1. rhombohedral Fe3CoS6 (R-3): GGA-PBEsol crystal density 5.077 g/cm3, ⟨dNN⟩ 2.183 Å, lattice parameter along the a axis 5.690 Å, lattice parameter c 14.66 Å, ⟨dNN⟩ (Co site, 6-fold coordination) 2.253 Å
2. cubic NbMoCo4 (F-43m): r²SCAN crystal density 9.745 g/cm3, ⟨dNN⟩ 2.469 Å, lattice parameter along the a axis 6.615 Å, ⟨dNN⟩ (Mo site, 16-fold coordination) 2.772 Å
3. ZrSi3 (Pm-3m): GGA-PBEsol crystal density 4.730 g/cm3, ⟨dNN⟩ 2.793 Å, lattice parameter along the a axis 3.949 Å, ⟨dNN⟩ (Zr site, 12-fold coordination) 2.793 Å
4. PuPt2 (Fd-3m): GGA-PBEsol crystal density 19.19 g/cm3, ⟨dNN⟩ 2.842 Å, lattice parameter along the a axis 7.601 Å, ⟨dNN⟩ (Pt site, 6-fold coordination) 2.687 Å; vs measured: a = 7.652 Å (cubic Laves phase (MgCu2 type))